the Be1 Na1 Sb1 (11-20) surface in No. 194 (8.3 Å thick) was studied in DFT-HSE06, where its surface formation energy equals 0.74 J m-2. the Al1 In1 Se2 (100) surface in No. 2 (14.8 Å thick) was studied in WC (remark: doubtful: it includes the strain energy of another functional's geometry), where its surface formation energy equals 0.56 J m-2. Within r2SCAN+rVV10, the (10-11) surface of Cu3Ge in P63/mmc (12.2 Å film) is found to have a surface formation energy of 1.62 J m-2. Within DFT-HSE06, the Br1 Cl2 Li1 Mg1 (010) surface in No. 11 (5.6 Å thick) is found to have a surface formation energy of 0.22 J m-2. Within DFT-PBEsol, the B1 Co6 Ti2 (111) surface in No. 225 (8.4 Å thick) is found to have a surface formation energy of 2.99 J m-2. Within PET-OMat-S (machine-learned potential), the Fe3 Ga2 (11-20) surface in No. 166 (6.1 Å thick) is found to have a surface formation energy of 1.57 J m-2. Within DFT-PBEsol, the Br6 K3 La1 (11-20) surface in No. 148 (16.5 Å thick) is found to have a surface formation energy of 0.21 J m-2. Within vdW-DF3-opt2, the (100) surface of Zn6S5Te in C2 (11.6 Å film) (remark: doubtful: it includes the strain energy of another functional's geometry) is found to have a surface formation energy of 0.60 J m-2. Within DFT (LDA), the Heusler MgNi2Sb (110) surface (4.3 Å thick) (remark: doubtful: it includes the strain energy of another functional's geometry) is found to have a surface formation energy of 0.96 J m-2. Within SOGGA, the Hf1 Nb2 Sn1 (100) surface in No. 11 (12.7 Å thick) (remark: doubtful: it includes the strain energy of another functional's geometry) is found to have a surface formation energy of 2.40 J m-2. the Ni1 Si2 Y1 Zn1 (100) surface in No. 119 (3.9 Å thick) was studied in DFT-PBEsol, where its surface formation energy equals 1.68 J m-2. The (110) surface of Mg4La2PtAg in Amm2 (3.9 Å film) was studied in vdW-DF2 (remark: doubtful: it includes the strain energy of another functional's geometry), where its surface formation energy equals 0.81 J m-2.